Simulation summary

compound, symmetry, functional, ΔEf [eV atom⁻¹]
SrYCuTe3, No. 62, r²SCAN+rVV10, -1.42